Computed values

Crystal & Space group & Case & experiment & Functional & Remark & Result \\
\hline
AgLiSe & R-3m, No. 166 & - & - & r2SCAN+D4 & - & shear modulus μ 14 GPa; Young's modulus (Y) 38 GPa \\
KMo$_2$NaO$_4$ & C2/m, No. 12 & - & - & r2SCAN+U & - & density ρ 5.12 g cm⁻³; formation energy ΔE$_{cp}$ relative to the most competing phases 30 meV atom⁻¹ \\
Ge$_8$S$_3$Tl$_4$ & P-3m1, No. 164 & - & - & r2SCAN+rVV10 & - & formation enthalpy -0.19 eV/atom \\
Al$_2$CoSc & Cmcm, No. 63 & - & - & r2SCAN meta-GGA & - & density ρ 4.17 g cm⁻³; formation energy ΔE$_{cp}$ relative to the most competing phases 29 meV atom⁻¹; atomization energy per atom 4.49 eV/atom; DOS at the Fermi level 0.68 per eV per atom \\
Li5Sc4TaIr4ZnSn5 & I-4 & - & - & r2SCANh & - & atomic volume 16.6 Å³ per atom \\
ZnAl4ON4 & Cmc21 & - & - & r2SCAN meta-GGA & - & density ρ 3.83 g cm⁻³; formation energy ΔE$_{cp}$ relative to the most competing phases 6 meV atom⁻¹; atomization energy per atom 5.43 eV/atom \\
(101)-oriented C$_4$Sc$_3$Tc surface & Immm, No. 71 & - & - & r2SCAN meta-GGA & - & WF 3.03 eV \\
ScOsGe & P-62m & (11-21) surface & - & DFT (PBEsol) & - & surface energy 1.98 J m⁻² \\
CGaNSi & P3m1, No. 156 & temperature: 300 & - & r2SCAN meta-GGA & - & lattice thermal conductivity along the most conductive direction at 300 K (BTE, r2SCAN) 212.86 W/m·K; direction-averaged phonon thermal conductivity of the isotopically pure crystal at 300 K from the Boltzmann transport equation with r2SCAN 216.38 W/m·K; Γ$_{4ph}$/Γ$_{total}$ of heat-carrying phonons at 300 K (r2SCAN, BTE) 2.3 %; Λ$_{50}$ at 300 K (phonon BTE, r2SCAN) 828.7 nm; κ$_{lat}$ along the a axis at 300 K from the phonon Boltzmann equation in r2SCAN 212.86 W/m·K; BTE-calculated b-direction phonon thermal conductivity κ$_{ph}$ at 300 K in r2SCAN 212.86 W/m·K \\
B$_2$Ir$_3$La & P6/mmm, No. 191 & - & - & HSE06 hybrid DFT & - & formation enthalpy -0.79 eV/atom \\
ferric fluoride (FeF$_3$) & Pm-3m, No. 221 & - & FeF3 (R-3c): saturation magnetisation 0.004 T (300 K, weak ferromagnetic moment); FeF3 (pyrochlore, Fd-3m): ordered moment 3.32 μB (for Fe, neutron diffraction) & r2SCAN+U & - & largest local moment 4.08 μ_B; magnetic polarization J 0.00 T; energy of the lowest non-ferromagnetic order relative to the ferromagnetic state -175 meV per magnetic atom \\
titanium orthosilicate (TiSiO$_4$) & Cmmm, No. 65 & - & - & HSE06 hybrid DFT & - & formation enthalpy -2.90 eV/atom \\
MoNaO$_2$ & P6$_3$/mmc, No. 194 & temperature: 300 & - & Boltzmann equation in r2SCAN+U & without scattering by spins & κ$_l$,avg (300 K, phonon BTE, r2SCAN+U) 14.78 W/m·K; smallest principal value of the r2SCAN+U lattice thermal conductivity tensor at 300 K 3.78 W/m·K; r2SCAN+U anisotropy ratio (max/min) of the lattice thermal conductivity at 300 K 5.4 \\
Mo$_4$Re$_3$RuZr$_4$ & P3m1, No. 156 & - & - & r2SCAN meta-GGA & - & formation enthalpy -0.26 eV/atom \\
Al$_4$GeO$_8$ & P2$_1$, No. 4 & - & - & r2SCAN meta-GGA & - & shear modulus μ 79 GPa; Young's modulus (Y) 205 GPa \\
Li$_4$N$_2$O & P4/mmm, No. 123 & - & - & r2SCAN meta-GGA & - & atomic volume 9.5 Å³ per atom \\
CdSb$_2$ & P2$_1$/c, No. 14 & - & - & phonons at Γ and the response to a field (r2SCAN+rVV10) & - & static dielectric constant ε$_s$ (AMSET input) 15.5; ħω_po 11 meV \\
H$_2$InMg$_2$ & I4/mmm, No. 139 & - & - & DFT (PBEsol) & - & K$_0$ 51 GPa \\
Ge2Te3 & R-3m & spin-orbit: if heavy & - & Eliashberg theory (on r2SCAN's linear response, with PBEsol's spin-orbit correction) & - & clean-limit coherence length (r2SCAN, with any SOC correction) 62 nm; superconducting gap variation across the Fermi surface (r2SCAN, SOC-corrected where applicable) 18 %; product λ⟨ω²⟩ of EPC constant and mean square phonon frequency in r2SCAN, with any SOC correction 94 meV² \\
(001)-oriented Al$_3$Re$_4$ surface & P4/nmm, No. 129 & - & - & r2SCAN meta-GGA & - & surface energy 1.81 J m⁻² \\
CHf$_3$N & Fddd, No. 70 & - & - & r2SCAN meta-GGA & - & formation enthalpy -1.30 eV/atom \\
BiAsO3 & P21/c & - & - & r2SCAN meta-GGA & - & electron effective mass 0.80 m_0 \\
CsCu$_3$O$_2$ & P-3m1, No. 164 & temperature: 600, bands: hse06, carriers: holes, doping: 19 & - & AMSET without the carriers' screening of phonons (r2SCAN's bands fitted to HSE06's, with spin-orbit coupling) & - & Seebeck coefficient calculated with AMSET at 600 K and a hole concentration of 10¹⁹ cm⁻³ 507 μV K⁻¹; maximum p-type power factor at 600 K from AMSET 4.9 μW/(cm K²); p-type PF_max (AMSET, best axis, 600 K) 7.4 μW/(cm K²); best-to-worst-axis S²σ ratio at 600 K from AMSET, at the hole concentration that maximises the best-axis S²σ 798.3; ZT_max (p-type, T = 600 K, κ$_{ph}$ assumed) 0.24 \\
Bi$_4$Cl$_7$Na$_3$O$_4$ & I4/mmm, No. 139 & - & - & r2SCAN+rVV10 & - & magnetization M 0.00 μ_B/atom \\